Simulation summary

Q: What does r2SCAN ΔSCF give for an In atom (with a share of the trapped electrons; neighbours O at 2.13, 2.20, 2.21 and 2.40 Å; nearest metal Ga at 2.66 Å; 1.93 Å from the defect) at an O vacancy (charge 0; the missing O was bonded to 1 In and 2 Ga; nearest metals Ga at 1.4 Å, In at 1.9 Å, Ga at 2.0 Å, In at 3.5 Å and In at 3.6 Å) in amorphous phase of In-Ga-Zn-O with 4:1:1 cation stoichiometry (remark: not checked against measurements; a learned potential made the glass)?
A: The ΔE$_{B}$(In 3d) with respect to the pristine-film In average is -0.42 eV.

Q: What does rev-vdW-DF2 give for the reaction Al(CH3)* → Al* + CH3* on Ru(10-11) (remark: this method puts whole depositions too far uphill)?
A: The reaction energy with each species adsorbed separately is -0.19 eV.

Q: What does transition-state theory on rev-vdW-DF2//r2SCAN+rVV10 (no better than guessing on published processes) give for the initial uptake of tricarbonyl(trimethylenemethane)ruthenium after the inhibitor butylamine (100 Pa; a layer with a one-molecule gap in each cell wherever it stays) on bare TiN(100) versus amorphous SiO2 with 4.1 OH per nm² (precursor at 10 Pa) (remark: this method missed its lab check on sticking probabilities; first steps on ideal surfaces, not a film's selectivity; one patch of a glass that a learned potential made; the limits are for a further step that takes 1 s or no time; the reference surface relaxed to a lower form; the slab has a lower form; this approach missed its lab check on selectivity; uptake on TiN(100) is rough)?
A: The lower limit of lg(r_TiN(100)/r_SiO$_{2}$) at 250 °C is -17.9, the lower limit of lg(r_TiN(100)/r_SiO$_{2}$) at 350 °C is -15.2, the log10 of the TiN(100)/SiO$_{2}$ uptake rate ratio, upper limit, at 250 °C is -15.5 and the log10 of the TiN(100)/SiO$_{2}$ uptake rate ratio, upper limit, at 350 °C is -11.1.

Q: What does LAK + Boltzmann transport with a constant relaxation time give for RhGe$_{4}$ (space group #152) (relaxed using the r2SCAN functional) (remark: the same calculation in r2SCAN missed its lab check on Hall coefficients for a constant mean free path; so anisotropic that a polycrystal's value can lie far from the mean)?
A: The weak-field ordinary Hall coefficient at 295 K with the magnetic field along the a axis is 11.6 ×10⁻¹⁰ m³/C, the low-field ordinary R$_{H}$ (295 K, H ∥ c) is 20.5 ×10⁻¹⁰ m³/C and the orientation-averaged normal Hall coefficient at 295 K (low field, negative for n-type conduction) is 14.6 ×10⁻¹⁰ m³/C.